{"formula": "amorphous In-Ga-Zn-O (In:Ga:Zn = 1:4:1)", "case": "O atom (bonded to 3 Ga at 1.81 to 1.94 Å), sample 4, generated by quenching, no defect introduced", "xc": "r2SCAN", "remark": "such values missed their lab check; a learned potential made the glass", "¹⁷O quadrupolar coupling constant C_Q [MHz]": 6.60, "asymmetry parameter η of the electric field gradient tensor": 0.20}